Calculated properties

At the HSE06 hybrid DFT level, Al3PAs2 [No. 44] (ε_biax = -3% in the (001) plane) shows a theoretical minimum direct band gap of 2.212 eV.